According to PBE0-D3(BJ), gaseous Si(NHMe)4 has a Si-N distance (centre to ligand) of 1.717 Å, an intrinsic atomic orbital charge on the central Si of 1.51 e and a Bader charge on the central Si of 3.16 e.

According to B3LYP-D4/C-PCM, the fourth transition state in the aqueous cleavage of the Si-N bond of Si(NHSiH3)2F-NHSiH3 (a cluster model of silicon nitride) by HF with HCl (3 further explicit waters, etchant at 1 mol/L, its parts already together, associative path; at this point: H transfer) has a Si-N distance (bond to the leaving group) of 1.985 Å and a magnitude of the imaginary frequency of 463 cm-1.

At the B3LYP-D4/C-PCM level, the third transition state in the aqueous cleavage of the Si-N bond of Si(OH)3-NHSiH3 (a cluster model of silicon nitride) by F⁻ (1 further explicit water, etchant at 1 mol/L, associative path; at this point: Si-N breaks and H transfer) shows a Si-N distance (bond to the leaving group) of 2.049 Å and a magnitude of the imaginary frequency of 588 cm-1.

According to B3LYP-D4/C-PCM, the second intermediate in the aqueous cleavage of the Si-N bond of Si(NHSiH3)3-NH2 (a cluster model of silicon nitride) by F⁻ (3 further explicit waters, etchant at 1 mol/L, associative path; at this point: adduct) has a Si-N distance (bond to the leaving group) of 1.966 Å, a Si-F distance (new bond) of 1.761 Å and an angle between the new bond and the bond to the leaving group of 179 degrees.

At the ωB97X-D3(BJ) level, the transition state of the gas-phase reaction C6H5NH2 + cyclo[CH2SiH2CH2SiH2] → C6H5NHSiH2CH2SiH2CH3 (singlet path; second reactant: a molecular model of a carbosilane ring of two Si; surface modeled: a low-k organosilicate) shows a Si-N distance (forming bond) of 1.91 Å and a Si-N Mayer bond order (forming bond) of 0.67.

According to B3LYP-D4/C-PCM, the second transition state in the aqueous cleavage of the Si-N bond of Si(NH2)3-NHSiH3 (a cluster model of silicon nitride) by two HF (3 further explicit waters, etchant at 1 mol/L, its parts already together, associative path; at this point: 2 H transfers) has a Si-N distance (bond to the leaving group) of 1.730 Å and a magnitude of the imaginary frequency of 912 cm-1.

According to ωB97X-D3(BJ), the reactant complex of the gas-phase reaction Si(CH3)2(N(CH3)2)2 + Si(OH)(NH2)3 → Si(CH3)2(N(CH3)2)(OSi(NH2)3) + HN(CH3)2 (singlet; second reactant: a molecular model of a silanol on nitride; surface modeled: silicon nitride) has a Si-N distance (bond that the reaction breaks) of 1.76 Å, a Si-N Mayer bond order (bond that the reaction breaks) of 0.93, a H-O distance (bond that the reaction breaks) of 0.98 Å, a H-O Mayer bond order (bond that the reaction breaks) of 0.87, a Si-O distance (bond that the reaction forms) of 3.89 Å and a Si-O Mayer bond order (bond that the reaction forms) of 0.00.

At the B3LYP-D4/C-PCM level, the second intermediate in the aqueous cleavage of the Si-N bond of Si(OH)3-NHSi(CH3)3 (a cluster model of SiCN) by F⁻ (3 further explicit waters, etchant at 1 mol/L, associative path; at this point: adduct) shows a Si-N distance (bond to the leaving group) of 1.988 Å, a Si-F distance (new bond) of 1.720 Å and an angle between the new bond and the bond to the leaving group of 175 degrees.